Simulation summary

[PET-MAD-S 1.6 (machine-learned potential)] hexagonal LuCuCd [P63/mmc, No. 194]: lowest zone-centre optic mode frequency (negative when imaginary) = 61.54 cm⁻¹
[r²SCAN] tetragonal PtPd [I41/amd, No. 141]: D_calc = 16.63 g/cm³, average distance from each atom to its closest neighbor = 2.766 Å, lattice parameter along the a axis = 3.936 Å, cell parameter along the c axis = 7.776 Å, min. NN distance for Pt = 2.766 Å
[LDA] tetragonal TaRhIr2 [P4/mmm, No. 123], on the lattice of TaRhNi2: calculated energy band gap = 0.0 eV
[HSE] orthorhombic PtNi5 [Cmmm, No. 65]: calculated energy band gap = 0.0 eV
[r²SCAN] LiNbSe3 [R3c]: formation energy = -0.9 eV/atom
[PET-MAD-S 1.6 (machine-learned potential)] trigonal Zn2Hg4Se5Te [P3m1, No. 156], +3% biaxial strain in the (10-10) plane, other dimensions held: lowest zone-centre optic mode frequency (negative when imaginary) = 18.42 cm⁻¹
[LDA] tetragonal CoPtNiAl3 [P4mm, No. 99]: volume per atom = 12 A^3/atom
[WC] hexagonal NbCd2 [P6/mmm, No. 191]: formation energy = 0.3 eV/atom
[GGA-PBEsol] tetragonal TiAuZn [P4mm, No. 99]: formation energy = -0.3 eV/atom
[SevenNet-l3i5 (machine-learned potential)] cubic TiMo2 [Fd-3m, No. 227]: volume per atom = 17 A^3/atom
[r²SCAN] tetragonal RbBaSb [P4/nmm, No. 129]: formation energy = -1.0 eV/atom
[r²SCAN] orthorhombic Mn3FeRu2Ni3Ga3 [Imm2, No. 44]: average distance d_avg from Fe to the 8 nearest atoms = 2.476 Å
[GGA-PBEsol] NiAl3 [C2/m], +2% uniaxial strain along [100]: volume per atom = 14 A^3/atom
[r2SCAN+rVV10] orthorhombic CoMo3 [Immm, No. 71], +1% uniaxial strain along [001]: density of electronic states g(E) within roughly 0.2 eV on either side of the Fermi level = 0.739 states/eV per atom, ⟨v_F⟩ = 4.589 10⁵ m/s, spin polarisation near the Fermi level = 6.62 %, largest local spin magnetic moment μ_spin = 1.859 μ_B, E_strain = 1.058 meV/atom, tension-positive uniaxial stress = 2.496 GPa
[r²SCAN] orthorhombic ordered Sr0.75Ca0.25O [Cmmm, No. 65] (remark: without LO-TO splitting): highest optical phonon frequency at Γ = 464 cm⁻¹
[GGA-PBEsol] Zr2NbAuN [P4/mmm]: lowest zone-centre optic mode frequency (negative when imaginary) = 87.05 cm⁻¹